DFT results

clean α-Al2O3(0001), O atom (bonded to C and Ti) of intact adsorbed Ti(OiPr)4, areal coverage of 0.73 per square nanometer by PBEsol ΔSCF on r2SCAN+rVV10 geometries (remark: its lab check passed, but had no case like this) -> O 1s core ionization energy (relative to the vacuum level of the surface with no adsorbate, calibrated using one experimental peak) 536.36 eV, O 1s binding energy shift relative to the substrate peak 0.89 eV
diamond cubic silicon in Fd-3m, Ga_Si-Fe_i associate, defect charge 0, electron spin 3/2, point symmetry close to C_3v by DD-PBE0 on HSE06 geometries -> net spin magnetization summed over all Fe sites 2.57 electrons, net spin magnetization summed over all Ga sites 0.05 electrons, net spin magnetization summed over all Si sites 0.39 electrons
Ta segregated to the coincidence interface between Mo(110) and Si-terminated 3C-SiC(111), one solute per 0.84 nm² of interface, lattice-matched at 6:5 surface cells with a 19.5° twist, mismatch strain of 2.3% and 0.2% taken up by SiC by RPBE (remark: the same calculation in r2SCAN missed its lab check; an idealized interface, with no sites tried inside the SiC) -> Rice-Wang change in work of separation per solute atom, solute on the Mo fracture surface (negative if embrittling) 0.10 eV
β-Si3N4(0001) with 6.0 NH2 and 6.0 NH per nm², Cl atom (in ClH2Si; bonded to Si) of the adsorbed product of the step N-H* + SiH2Cl2 → N-SiH2Cl* + HCl, coverage 0.67 per nm² by r2SCAN ΔSCF on r2SCAN+rVV10 geometries (remark: its lab check passed, but had no case like this; the product may have lower forms) -> Cl 2p3/2 core ionization energy (relative to the vacuum level of the surface with no adsorbate, calibrated using one experimental peak) 204.05 eV
clean Pt(111), MoO2Cl2 adsorbed on a full inhibitor layer of trimethoxy(propyl)silane (bound by Si(nPr)(OMe)3 → SiC6H15O3* + ½ H2; 1.8 per nm²), less one molecule per cell,, 1.67 nm² supercell by transition-state theory on optB88-vdW//r2SCAN+rVV10 (remark: not checked against measurements; with estimated vibrations) -> Arrhenius activation energy for molecular desorption (400 °C) 1.49 eV, log10 k_des (k_des in s⁻¹) for desorption of the intact molecule at 250 °C 3.0, log10 k_des (k_des in s⁻¹) for desorption of the intact molecule at 400 °C 6.3, log10 k_des (k_des in s⁻¹) for desorption of the intact molecule at 550 °C 8.3
cubic lanthana in Ia-3, H_i defect, optimal growth conditions for doping, H at -0.71 eV on a chemical-potential scale where the pure element is 0 by r2SCAN with HSE06 band edges (remark: a lower state may be missing; not checked against measurements) -> formation energy in the +1 charge state with the Fermi level at the valence band maximum -1.94 eV, formation energy in the -1 charge state with the Fermi level at the valence band maximum 3.99 eV, defect formation energy E^f for a mid-gap Fermi level 0.52 eV
CHC on Al/Sc-terminated Al3Sc(111) in the presence of preadsorbed nitrogen (13.8 × 10¹⁴ atoms/cm²), surface cell area 1.16 nm² by RPBE//rev-vdW-DF2 (remark: the same calculation in rev-vdW-DF2 missed its lab check on clean surfaces; the surface itself rearranges; the layer rearranges into a lower form than its reference; the layer is metastable) -> formation energy (reference species: CH4(g), H2(g)) 3.73 eV, adsorption energy relative to that on the clean surface (positive = destabilized) 0.02 eV
the aqueous cleavage of the Si-Cl bond of SiH2(SiH3)-Cl (a cluster model of silicon after a halogen's etch) by water, 3 further explicit waters, in pure water, associative path by ωB97M-V/C-PCM//B3LYP-D4 (remark: this method missed its lab check; no saddle was found, so a constrained structure stands in for it) -> relative Gibbs energy of TS1 (Si-O formation, 25 °C, separated reactants taken as zero) 25.0 kJ mol⁻¹
fluorinated wurtzite ZnO(10-10) with 11.9 F/nm², reaction ZnI* + F* + HI(g) → ZnI2* + HF(g) at a top Zn atom (originally bonded to 4 F and 1 O), 1.34 nm² surface cell by RPBE//r2SCAN+rVV10 (remark: not checked against measurements; a state may be metastable; the surface is metastable, as it has a lower form) -> ligand uptake energy (negative = exothermic) -0.07 eV
amorphous Si36F8O68 representing fluorosilicate glass (SiOF) with 7 at.% F, reaction Si-F + NH3 → Si-NH2 + HF of one molecule with one Si-F bond, at one 1.58 Å bond picked for a low transition state, with the attacked Si bonded to F at 1.58, O at 1.60, O at 1.61 and O at 1.62 Å, and the leaving F to Si at 1.58 Å, the 2nd of 2 such by rev-vdW-DF2 on r2SCAN+rVV10 geometries (remark: the same calculation in r2SCAN+rVV10 missed its lab check on reaction energies; the glass is a bond-switching model) -> reaction energy (relative to the gas-phase molecule and pristine glass, by-product in the gas phase, negative if exothermic) 0.66 eV
alpha-quartz silicon dioxide, V_Si-H_i associate, C1 geometry, q = -1 by RPBE at r2SCAN's lattice (remark: may depend on the cell's size and k-points) -> bond length r(H–O) in the defect centre 1.069 angstrom, H...O separation between the hydrogen of the defect and the closest acceptor it points towards 1.431 angstrom, O–O bond length at the defect 1.507 angstrom
ferroelectric orthorhombic hafnia, F_O-Si_Hf associate, lowest formation energy configuration for each q by DD-r2SCAN (remark: not checked against measurements) -> minimum eigenvalue of the elastic dipole tensor P(q = -1), electron chemical potential at the VBM (positive for a defect that expands the host) 9.7 eV, intermediate principal double-force moment of the defect (elastic dipole, positive = expansive), charge -1, Fermi level at the top of the valence band 12.9 eV, maximum eigenvalue of the elastic dipole tensor Pij for q = -1 and EF = E_VBM (positive = expansive) 19.0 eV
gas-phase reaction [BH2(OEt)]2 → 2 BH2(OEt) by ωB97M-V//PBE0-D3(BJ) (remark: not checked against measurements) -> dissociation enthalpy at 298 K 49.7 kJ mol⁻¹, Gibbs free energy of reaction at 298 K and 1 bar -11 kJ mol⁻¹, Gibbs free energy of reaction at 500 K and 1 bar -53 kJ mol⁻¹, Gibbs free energy of reaction at 700 K and 1 bar -95 kJ mol⁻¹
amorphous In-Ga-Zn oxide (In:Ga:Zn = 1:2:1), O atom (bonded to 3 Ga; 2.56 Å from the defect) at interstitial H (charge +1; as a hydroxyl; nearest metals In at 2.7 Å, Ga at 2.9 Å, In at 2.9 Å, Ga at 3.2 Å and Ga at 3.3 Å) by HSE06 on r2SCAN geometries (remark: such values missed their lab check; a learned potential made the glass; includes a lasting rearrangement of the glass) -> ¹⁷O QCC (C_Q) 5.61 MHz
O vacancy decorated with 2 H near the interface of amorphous SiO2 on amorphous InGaZnO4 (model no. 2), 1.8 Å from interface 2 on the amorphous SiO2 side by HSE06 hybrid DFT (remark: one site in one model; a metastable level; this method missed its lab check) -> trap energy ET − EV for the +1/0 transition, with respect to the a-InGaZnO4 valence band 1.56 eV
an adlayer of PF3 on Co/Si-terminated CoSi(100), 1.17 nm² cell by optB88-vdW//rev-vdW-DF2 (remark: not checked against measurements) -> average E_ads at 0.9 adsorbates/nm², negative for exothermic adsorption -1.84 eV, average E_ads at 1.7 adsorbates/nm², negative for exothermic adsorption -1.85 eV, average E_ads at 2.6 adsorbates/nm², negative for exothermic adsorption -1.87 eV, average E_ads at 3.4 adsorbates/nm², negative for exothermic adsorption -1.88 eV, average E_ads at 4.3 adsorbates/nm², negative for exothermic adsorption -1.87 eV, average E_ads at 5.1 adsorbates/nm², negative for exothermic adsorption -1.86 eV
aqueous cleavage of the Si-F bond of Si(OSiH3)3-F (a cluster model of fluorinated SiO2) by HO2⁻ (keeping its O-O bond), 3 additional explicit water molecules, 1 M etchant, associative mechanism by PBE0-D3(BJ)/SMD//B3LYP-D4 (remark: this method missed its lab check; the vibrations don't confirm a saddle) -> relative Gibbs energy of TS1 (Si-O formation, 25 °C, separated reactants taken as zero) 34.5 kJ mol⁻¹
the aqueous cleavage of the Si-N bond of Si(NH2)2F-NHSiH3 (a cluster model of silicon nitride) by acid hydrolysis with H3O⁺, no further explicit waters, etchant at 1 mol/L, associative path by r2SCAN-D4/SMD//B3LYP-D4 (remark: this method missed its lab check; with so few waters the separated reactants lie too high, so the etchant seems too reactive) -> Gibbs energy ΔG of the post-reactive complex relative to the reactants at infinite separation (25 °C) -97.2 kJ mol⁻¹
B in place of Al at the 180° domain wall on (10-10) in wurtzite AlN, the zigzag inversion boundary IDB*, at +2% biaxial strain across the polar axis, charge 0, one defect per 93 Å² of wall by HSE06 on r2SCAN+rVV10 geometries (remark: not checked against measurements) -> defect-to-DW binding energy (positive means attraction) 0.093 eV, absolute energy difference between the two domains 0.000 eV
amorphous indium gallium zinc oxide with an atomic ratio of In:Ga:Zn = 1:1:2, Ga atom (bonded to 4 O; 2.80 Å from the defect) at an O vacancy (charge +2; the missing O was bonded to 1 In, 1 Ga and 2 Zn; nearest metals Zn at 2.4 Å, In at 2.4 Å, Zn at 2.6 Å, Ga at 2.8 Å and Ga at 3.6 Å) by HSE06 on r2SCAN geometries (remark: such values missed their lab check; a learned potential made the glass; includes a lasting rearrangement of the glass) -> ⁷¹Ga QCC (C_Q) 30.0 MHz
helium–krypton neutral-atom pair in isolation, lowest state found, referenced to the free atoms by scalar-relativistic Hartree-Fock (remark: the same calculation in r2SCAN missed its lab check on noble gases' repulsion below 80 eV) -> interaction energy ΔE_int at 0.3 Å 629.4 eV, interaction energy ΔE_int at 0.35 Å 452.2 eV, interaction energy ΔE_int at 0.4 Å 337.4 eV, interaction energy ΔE_int at 0.45 Å 256.4 eV, interaction energy ΔE_int at 0.5 Å 196.3 eV, interaction energy ΔE_int at 0.6 Å 117.7 eV
bare, unpassivated amorphous InGaZnO4, C atom (in CHO2; bonded to H and 2 O) of reacted HCOOH (split into CHO2 (on In and Zn) and H (on O)), areal coverage of 0.86 per square nanometer by HSE06 ΔSCF on r2SCAN+rVV10 geometries (remark: its lab check passed, but had no case like this; one small patch, and a learned potential made the glass; other products may be lower; less sure, as electrons probably drifted into a level that the hole pulls down) -> C 1s core ionization energy (relative to the vacuum level of the surface with no adsorbate, calibrated using one experimental peak) 295.10 eV
bare W(110), reaction [S]* + HfCl4 → Cl* + [S]HfCl3* at a full inhibitor layer of 1,2-ethanedithiol (bound by ethanedithiol → C2H4* + 2 S* + H2; 2.0 per nm²), 1.48 nm² cell by optB88-vdW//r2SCAN+rVV10 (remark: not checked against measurements) -> reaction energy with the products still adsorbed, referenced to the separated reactants -0.89 eV, overall reaction energy, separated reactants to separated products 3.10 eV
amorphous indium gallium zinc oxide with an atomic ratio of In:Ga:Zn = 4:2:3, Zn atom (bonded to 4 O; 2.78 Å from the defect) at interstitial H (charge -1; as a hydroxyl; nearest metals In at 2.6 Å, In at 2.8 Å, Zn at 2.8 Å, In at 2.9 Å and Zn at 3.0 Å) by HSE06 on r2SCAN geometries (remark: such values missed their lab check; a learned potential made the glass; it may ionize in a larger cell; metals trap two of the electrons, and in HSE06 such forms are almost never as stable as charge +1; the sign means little, as η is near 1) -> C_Q (e²qQ/h) of ⁶⁷Zn 20.1 MHz